CaFe4O12Sr5 [Amm2, #38], interstitial oxygen
functional: r2SCAN+U
lattice volume expansion due to a single oxygen interstitial: 0.4 Å3
change in total cell magnetisation on addition of one oxygen atom: 0.76 Bohr magnetons
abs(ΔV) for one added O atom: 0.4 Å3